[r²SCAN+rVV10] Sr₂PdGa (R3m, no. 160): electron occupation of the 4d subshell per palladium atom = 9.5, band center ε_4d − EF of occupied Pd states = -3.20 eV, electron occupation of the 4s subshell per gallium atom = 1.5, band center ε_4s − EF of occupied Ga states = -6.20 eV, electron occupation of the 4p subshell per gallium atom = 2.7, band center ε_4p − EF of occupied Ga states = -1.97 eV